{"compound": "Si(100)-2×1 with the dangling bond of every dimer atom saturated by one F", "system": "etch step (*Si)2SiF2 + H2O(g) → (*Si)SiF2(OH) + *SiH (H2O breaking the Si-Si back bond; once the site has reacted with 1 F2), 1.18 nm² slab model", "method": "transition-state theory on HSE06-D3(BJ)//r2SCAN+rVV10 with a CCSD(T) cluster correction", "remark": "r2SCAN+rVV10 missed its lab check on barriers", "log10 of the rate of crossing the barrier in s⁻¹ (from the gas at 1 Torr, per free site, 25 °C)": -11.1, "log10 of the rate of crossing the barrier in s⁻¹ (from the gas at 1 Torr, per free site, 250 °C)": -5.6, "log10 of the rate of crossing the barrier in s⁻¹ (from the gas at 1 Torr, per free site, 600 °C)": -2.6, "log10 of the rate constant of crossing the barrier in s⁻¹ (from the adsorbed state, 25 °C)": -7.9, "log10 of the rate constant of crossing the barrier in s⁻¹ (from the adsorbed state, 250 °C)": 0.4, "log10 of the rate constant of crossing the barrier in s⁻¹ (from the adsorbed state, 600 °C)": 4.8}
{"compound": "hydroxylated α-cristobalite SiO₂(101) with 4.9 single silanols per nm²", "system": "reaction Hf-O-H* + TiCl4 → Hf-O-TiCl3* + HCl (next cycle's ligand exchange; following O-H* + HfCl4 → O-HfCl3* + HCl and then O-HfCl3* + H2O → O-HfCl2(OH)* + HCl and then O-HfCl2(OH)* + H2O → O-HfCl(OH)2* + HCl and then O-HfCl(OH)2* + H2O → O-Hf(OH)3* + HCl; the grafted Hf is bonded to one O and one OH of the surface), lateral cell area of 1.63 nm²", "method": "transition-state theory on ωB97M-V//r2SCAN+rVV10", "remark": "r2SCAN+rVV10 missed its lab check on barriers; a lower path may exist; other bonds change too; the products lie above the transition state", "log10 of the rate of crossing the barrier in s⁻¹ (from the gas at 1 Torr, per free site, 200 °C)": 4.2, "log10 of the rate of crossing the barrier in s⁻¹ (from the gas at 1 Torr, per free site, 300 °C)": 3.6, "log10 of the rate of crossing the barrier in s⁻¹ (from the gas at 1 Torr, per free site, 400 °C)": 3.3}